Simulation summary

Q: What does DFT-r2SCAN give for a Ga atom (neighbours O at 1.82, 1.83, 1.87 and 1.89 Å; nearest metal In at 3.01 Å; 2.6 Å from the defect) at interstitial H (charge +1; as a hydroxyl; nearest metals Zn at 2.4 Å, Zn at 2.5 Å, Zn at 2.6 Å, Ga at 2.6 Å and In at 2.6 Å) in InGaZnO₄ (amorphous, quench rate = 270 K/ps) (remark: not checked against measurements; a learned potential made the glass; without the cell's charged background, about 0.2 eV higher per unit of positive charge; with the core hole its sign may differ)?
A: The initial-state ΔBE(Ga 1s) vs. the Ga mean in the defect-free film is -0.01 eV and the initial-state ΔBE(Ga 1s) vs. the same atom without the defect is 0.49 eV.

Task: estimate the DFT-r2SCAN result for a Ga atom (bonded to 5 O; to 4 O without the defect; 3.58 Å from the defect) at interstitial H (charge -1; as H on metal; nearest metals Ga at 1.5 Å, Ga at 2.9 Å, Ga at 2.9 Å, Ga at 3.0 Å and Ga at 3.0 Å) in am-Ga₂O₃ (remark: not checked against measurements; a learned potential made the glass; usually not the lowest form at this charge; includes a lasting rearrangement of the glass; without the cell's charged background, about 0.2 eV higher per unit of positive charge; with the core hole its sign may differ).
Answer: initial-state ΔBE(Ga 1s) vs. the Ga mean in the defect-free film -0.01 eV and initial-state ΔBE(Ga 1s) vs. the same atom without the defect 0.05 eV